compound  space group  system  theory  remark  result
Mn₂TaB₄  Immm  V_{B}⁰, site 4i at 0 0 0.43, B-rich  r2SCAN  -  unrelaxed formation energy 1.44 eV; change of net moment 0.7 μB
(001) low-temperature Al₁₁Mn₄ surface  -  terminated by Mn over 2 Al  r2SCAN  -  tensile surface stress averaged over directions 0.8 N/m
BiSrO₂Br  Cmcm  V_{Br}, in the growth that favours it most  r2SCAN with HSE06 band edges  further charges may be stable  formation energy with Fermi level in mid gap 0.71 eV
(101) Co₂HfSi₂ surface  I4/mmm  terminated by Si over Co  r2SCAN  -  outer atoms move out from slab middle (Si) 0.01 Å
(010) wurtzite-stannite ZnCu₂GeS₄ surface  Pmn2₁  terminated by Cu₂S₂ over ZnGeS₂  r2SCAN  -  outer atoms move out from slab middle (Cu) -0.51 Å; outer atoms move out from slab middle (S) 0.07 Å
(001) FeSiB surface  C2/m  terminated by Si over Fe  r2SCAN  -  work function 4.7 eV
(101̄) PtAgF₆ surface  P1̄  terminated by half a layer of F over F  r2SCAN  -  work function 8.3 eV
bcc Nb  -  -  r2SCAN  -  formation energy 0.0 eV per atom